DFT results

BaCaNCl (R3m) by PET-MAD-S 1.6+D3(BJ) (machine-learned potential) => Hill-averaged shear modulus G_H 29.89 GPa, aggregate Young's modulus Y (VRH) 75.17 GPa, elastic constant C11 88.49 GPa, elastic constant C12 31.05 GPa, elastic constant C13 31.05 GPa, elastic constant C33 102.4 GPa
intermetallic AgPtCuAl (P4/mmm), 1 + 1 superlattice by PET-OMAD-S (machine-learned potential) => Hill-averaged shear modulus G_H 56.38 GPa, aggregate Young's modulus Y (VRH) 149.9 GPa, elastic constant C11 217.6 GPa, elastic constant C12 111.1 GPa, elastic constant C13 123.7 GPa, elastic constant C33 169.9 GPa